crystal  symmetry  case  method  surface energy [J/m²]
zircon-type scandium orthovanadate  -  (100) slab, top layer O, then ScVO$_{2}$  r2SCAN  0.60
AuPdZn$_{2}$  P4/mmm, tetragonal  (110) slab, top layer AuPdZn2, then AuPdZn2  r2SCAN  1.07
GaY  Cmcm, orthorhombic  (110) slab, top layer Y, then Ga  r2SCAN  1.57
beta-triboron silicide  -  (011) slab, top layer 2 B, then SiB$_{3}$  r2SCAN  2.79
ZrCo4Zn  F-43m  (110) surface, ending in half a plane of Co over ZrCo2Zn  r2SCAN  2.26
CeAu4Si2  Cmmm  (110) surface, ending in half a plane of Ce over Au  r2SCAN  1.15
BaF$_{6}$Mn$_{2}$  P$\bar{3}$1m, trigonal  (11$\bar{2}$0) slab, top layer 2 F, then F  r2SCAN+U  0.53
In$_{2}$PdYb  Cmcm, orthorhombic  (100) slab, top layer In2PdYb, then In2PdYb  r2SCAN  1.06
strontium metagermanate (SrGeO$_{3}$)  P2$_{1}$/c, monoclinic  (001) slab, top layer SrO, then O  r2SCAN  0.64
Be$_{5}$Se$_{2}$Te$_{3}$  I$\bar{4}$m2, tetragonal  (001) slab, top layer a half layer of Be, then Se, Be and Te  r2SCAN  0.75
Na6MnTe4  P63mc  (11-20) surface, ending in Na (out of NaTe) over Te (out of NaTe) and Na  r2SCAN+rVV10  0.36
thortveitite-type magnesium diarsenate  C2/m, monoclinic  (010) slab, top layer Mg, then 2 O  r2SCAN  0.90